Simulation summary

crystal; symmetry; system; functional; remark; enthalpy relative to the P42/mnm structure [meV/atom]
carbon ditelluride; Pbcn; under an applied pressure of 2 GPa; LDA; doubtful: it includes the strain energy of another functional's geometry; -53.76
carbon disulfide; Pbcn; under an applied pressure of 1.5 GPa; PET-OMAD-S (machine-learned potential); doubtful: it includes the strain energy of another functional's geometry; -6.74
S; P41212; at 4 GPa; rev-vdW-DF2; -; 7.15
carbon diselenide; Pa-3; under an applied pressure of 3 GPa; PBEsol; doubtful: it includes the strain energy of another functional's geometry; -16.58
In3Rh; Cmcm; under an applied pressure of 4 GPa; OFR2; doubtful: it includes the strain energy of another functional's geometry; -6.43